First-principles data

Hf3Zr2N5 in R-3m | MACE-MPA-0 (machine-learned potential) | bulk modulus B$_{0}$ 263 GPa
monoclinic Ag$_{3}$Cr$_{3}$Se$_{2}$STe$_{3}$ in Cm, no. 8 | PET-OMat-S (machine-learned potential) | bulk modulus B$_{0}$ 55 GPa
Ti3Ni3O8 in R-3m | CHGNet 0.3.0 (machine-learned potential) | bulk modulus B$_{0}$ 140 GPa
zinc-blende GeC in F-43m | SevenNet-0 (machine-learned potential) | bulk modulus B$_{0}$ 166 GPa
IrPdSi2 in Pmn21 | PET-OMAD-S (machine-learned potential) | bulk modulus B$_{0}$ 197 GPa
Ga10AlSbP12 in P1 | PET-OMAD-S (machine-learned potential) | bulk modulus B$_{0}$ 73 GPa
orthorhombic MgZn$_{2}$HgSe$_{4}$ in Pmm2, no. 25 | MACE-MPA-0 (machine-learned potential) | bulk modulus B$_{0}$ 48 GPa
monoclinic ZrSiC$_{2}$ in Cm, no. 8 | PET-MAD-S 1.6 (machine-learned potential) | bulk modulus B$_{0}$ 168 GPa
monoclinic Ge$_{7}$Si$_{5}$ in C2, no. 5 | GFN1-xTB (tight binding) | bulk modulus B$_{0}$ 75 GPa
monoclinic PtNiGeSi in P2$_{1}$/m, no. 11 | PET-OMat-S (machine-learned potential) | bulk modulus B$_{0}$ 142 GPa
monoclinic MgCd$_{4}$HgSe$_{4}$S$_{2}$ in Cm, no. 8 | SevenNet-0 (machine-learned potential) | bulk modulus B$_{0}$ 46 GPa
Li3ZnSn in R3m | SevenNet-0 (machine-learned potential) | bulk modulus B$_{0}$ 37 GPa
monoclinic MnVInB$_{2}$ in C2/m, no. 12 | SevenNet-0 (machine-learned potential) (remark: doubtful: it relaxed to a cell whose proportions differ from the given one's by over 8%) | bulk modulus B$_{0}$ 125 GPa
Y3GaO6 in R3 | PBE | bulk modulus B$_{0}$ 140 GPa
tetragonal FeCo$_{2}$Pt$_{3}$ in P4/mmm, no. 123 | EAM (force field) | bulk modulus B$_{0}$ 227 GPa
orthorhombic CuInAl in Amm2, no. 38 | PET-OMAD-S (machine-learned potential) | bulk modulus B$_{0}$ 85 GPa
rhombohedral Pd$_{2}$Cu$_{3}$ in R$\bar{3}$m, no. 166 | PET-OMat-S (machine-learned potential) | bulk modulus B$_{0}$ 150 GPa
orthorhombic Mn$_{4}$Co$_{2}$CuAuAl$_{8}$ in Fmmm, no. 69 | PET-OMat-S (machine-learned potential) | bulk modulus B$_{0}$ 140 GPa
trigonal Fe$_{3}$Co$_{3}$Ni$_{2}$Pd in P31m, no. 157 | EAM (force field) | bulk modulus B$_{0}$ 151 GPa
rhombohedral Al$_{3}$BiO$_{6}$ in R3, no. 146 | PBEsol | bulk modulus B$_{0}$ 187 GPa
CdSnMoO6 in P312 | PET-OMat-S (machine-learned potential) | bulk modulus B$_{0}$ 104 GPa
TaW2Mo2 in Fmm2 | EAM (force field) | bulk modulus B$_{0}$ 267 GPa
monoclinic In$_{2}$AlPAs$_{2}$ in Cm, no. 8 | PBE | bulk modulus B$_{0}$ 59 GPa
XA-type Cr$_{2}$CoAl | MACE-MPA-0 (machine-learned potential) | bulk modulus B$_{0}$ 142 GPa